Crystal	Space group	System	Method	Result
α-CsSnBr3	-	(110) biaxial strain, ε = +1%	PET-OMAD-S (machine-learned potential)	volume 38.6 Å³ per atom
SnCl4	P2/c, #13	-	PBE0	calculated band gap 4.35 eV